Computed values

HSE06-D3(BJ)//r2SCAN+rVV10 run on GaF3(01-12) with a single GaF3 unit added, reaction Ga* + 3 F* + Al(CH3)3(g) → GaF2(CH3)(g) + AlF(CH3)2(g) at the added Ga atom (originally bonded to 6 F), 2.01 nm² cell (remark: r2SCAN+rVV10 missed its lab check on which materials etch) finished: energy of the overall reaction per atom removed = 0.90 eV
r2SCAN molecular dynamics run on initially bare Cu(111), then modified (added F: 9.1 per nm²), recoil ejection of CuF from the surface, kick along the outward normal to the group CuF as a whole with ligands that it shared with its neighbours, which has 9 Cu-Cu, 1 Cu-F and 2 F-Cu bonds to the surface and whose Cu lies 1.33 Å below the highest atom, 0.66 nm² cell at 0 K, one trajectory after a recoil of 6.213 eV (remark: may be off, as the trajectory didn't conserve energy well) finished: peak restoring force F_max on CuF = 2.45 eV/Å, upward displacement of the CuF at maximum restoring force = 0.710 Å, angle between the CuF velocity and the surface normal at the moment of escape = 18 deg, parallel kinetic energy E∥ of CuF on clearing the surface = 0.07 eV, rotation-vibration kinetic energy of the CuF fragment as it breaks free of the surface = 1.19 eV, kinetic energy in the slab upon escape of the CuF species = 0.29 eV
RPBE + Boltzmann transport with electron-phonon scattering run on rock-salt AsSc (remark: the same calculation in r2SCAN missed its lab check on Hall coefficients for a constant mean free path) finished: ordinary Hall coefficient R0 in the weak-field limit at 295 K (negative for electron-like carriers) = 1.62 ×10⁻¹⁰ m³/C, Hall mobility limited by electron-phonon scattering at T = 295 K = 8.7 cm²/(V s)
HSE06 (partly with r2SCAN force constants) + T-matrix and Boltzmann transport run on α-Ge, point defect O_Ge, charge -2, O relaxed off the site, like an interstitial beside a vacancy, no free-carrier scattering (remark: the same calculation in r2SCAN missed its lab check on dopants that give free carriers; rough, as its electronic state depends on the k-points; rough, as an atom is too loosely held to be harmonic; rough, as it relaxed to another structure than r2SCAN's; that move may be an artifact of one k-point) finished: κph (T = 300 K, n_def = 1 × 10¹⁷ cm⁻³) = 66.2 W m⁻¹ K⁻¹, phononic thermal conductivity at 300 K with 1 × 10¹⁸ defects per cubic centimeter = 63.7 W m⁻¹ K⁻¹, kL (300 K, defect conc. 1e19 cm⁻³) = 51.1 W m⁻¹ K⁻¹, lattice thermal conductivity at 300 K for a defect concentration of 1 × 10²⁰ cm⁻³ = 25.3 W m⁻¹ K⁻¹
r2SCAN+rVV10 run on bare W(110), reaction [C2H3O2]* + MoCl5 → Cl* + [C2H3O2]MoCl4* at a full inhibitor layer of acetic acid (bound by AcOH → C2H3O2* + ½ H2; 7.4 per nm²), less one molecule per cell,, 1.48 nm² cell (remark: not checked against measurements; from a constrained structure, not a true saddle; the true top may be higher) finished: transition-state energy relative to the separated reactants = 0.83 eV
CCSD(T)//ωB97X-D3(BJ) run on gas-phase dissociative ionization e⁻ + B(O)Me → BMe⁺ + O + 2 e⁻ (remark: not checked against measurements) finished: thermodynamic energy threshold E_thr at 0 K = 18.00 eV
r2SCAN run on amorphous In-Ga-Zn oxide (In:Ga:Zn = 1:2:1), Ga atom (bonded to 4 O; 4.00 Å from the defect) at an O vacancy (charge 0; the missing O was bonded to 3 Ga; nearest metals Ga at 1.5 Å, Ga at 1.7 Å, Ga at 2.6 Å, Ga at 3.4 Å and Zn at 3.4 Å) (remark: not checked against measurements; a learned potential made the glass; with the core hole its sign may differ) finished: Ga 1s BE shift (initial state only) vs. mean Ga BE of the defect-free film = -0.37 eV, change in the atom's initial-state Ga 1s binding energy on introducing the defect = -0.09 eV
r2SCAN-D4//ωB97X-D3(BJ) run on dissociation of an isolated WOS molecule into WS and O⁻ upon capture of a free electron (remark: not checked against measurements; a ground state's spin is unsure) finished: thermodynamic energy threshold E_thr at 0 K = 6.11 eV
transition-state theory on r2SCAN+rVV10 run on amorphous Si28B24N54C8H10 cell representing SiBCN with 8 at.% H, reaction B-N + NH3 → B-NH2 + H-N of one molecule with one B-N bond, at one 1.58 Å bond picked as typical, with the attacked B bonded to 3 N, and the leaving N to 3 B and 1 Si at angles of 103°, 106° and 136° to the bond (remark: not checked against measurements; the glass is a bond-switching model; other bonds change too; this glass's gap and easiest reactions may be those of defects; may be several orders of magnitude too high; no tunnelling or back reaction) finished: lg r at 25 °C (reaction frequency r per bond in s⁻¹, gas uptake equilibrated at 1 bar) = -27.3
ωB97M-V//ωB97X-D3(BJ) run on gas-phase DI channel e⁻ + C2F5 → 2e⁻ + CF3CF⁺ + F, parent molecule: pentafluoroethyl radical (remark: not checked against measurements) finished: thermodynamic energy threshold E_thr at 0 K = 15.09 eV
transition-state theory on rev-vdW-DF2//r2SCAN+rVV10 run on hydroxylated α-cristobalite SiO2(101) with 4.9 single silanols per nm², reaction O-SiMe2(NMe2)* → O-SiHMe2* + MeN=CH2 (β-hydride elimination; following O-H* + SiMe2(NMe2)2 → O-SiMe2(NMe2)* + HNMe2; the grafted Si is bonded to one O of the surface), 1.63 nm² cell (remark: not checked against measurements) finished: log₁₀ of the first-order rate constant for barrier crossing at 100 °C, in s⁻¹ = -31.0, log₁₀ of the first-order rate constant for barrier crossing at 200 °C, in s⁻¹ = -21.5, log₁₀ of the first-order rate constant for barrier crossing at 300 °C, in s⁻¹ = -15.3, log₁₀ of the first-order rate constant for barrier crossing at 400 °C, in s⁻¹ = -11.0
HSE06 on r2SCAN+rVV10 geometries run on wurtzite GaN:Sc with 25% cation substitution and Sc columns running along the c axis, stress-free, Ga36Sc12N48 cell, lowest unconstrained path found for polarization reversal in 48 formula units (remark: not checked against measurements) finished: ΔEsw (switching barrier) = 89.9 meV per formula unit
r2SCAN+rVV10//rev-vdW-DF2 run on formation of AlF2* and CH3CH(CH2)CH3* from Al(CH3CH(CH2)CH3)F2* on the Al3Ta(110) surface terminated by aluminum (remark: the same calculation in rev-vdW-DF2 missed its lab check; an earlier saddle may be higher) finished: reaction barrier measured from the adsorbed reactant = 1.11 eV, apparent activation energy relative to the gas-phase reactant = -1.44 eV
PBE0-D3(BJ) on r2SCAN+rVV10 geometries run on organosilicate glass (SiCOH) with 25% of its bridges as Si-CH2-Si (Si32C16O48H32 model), one triplet O2 molecule, at one cell's lowest site, centred 2.33 Å from the nearest atom of the undisturbed glass, closest contact O to H 2.52 Å (remark: not checked against measurements; the glass is a bond-switching model; the search can miss sites where the gas takes an electron or reacts) finished: dissolution energy (referenced to the free gas, negative if favorable) = -0.15 eV
ωB97M-V//ωB97X-D3(BJ) run on gaseous FeF2(CO)3, name: tricarbonyldifluoroiron (remark: a ground state's spin is unsure; spin-contaminated) finished: E(anion, optimized) − E(anion, neutral geometry) = -1.36 eV
r2SCAN run on monoclinic (P21/c) HfO2 with Gd on 6.25% of the cation sites and compensating vacancies on 1.56% of the O sites, clamped to the polar phase's (001) plane at -2% biaxial strain, in its own lowest orientation, one quasi-random Hf30Gd2O63 cell (remark: not checked against measurements) finished: orientationally averaged static dielectric constant, clamped cell = 16.7, static relative permittivity perpendicular to the film plane, strain held fixed, long axis along the normal and twofold axis lying in the plane = 14.8, direction-averaged optical permittivity = 4.52, ε_min^S (static, smallest principal value) = 14.3, middle eigenvalue of the static dielectric tensor at fixed strain = 17.6, ε_max^S (static, largest principal value) = 18.3